Computed values

Within PW6B95-D3(BJ)//ωB97X-D3(BJ), the product complex of the gas-phase protolysis Ni(CH2CHCH2)Cp + CH3SH → Ni(CH2CHCH2)(CH3S) + CpH (spin singlet) (remark: not checked against measurements) is found to have an enthalpy at 298 K relative to the separated reactants of 15.2 kJ/mol.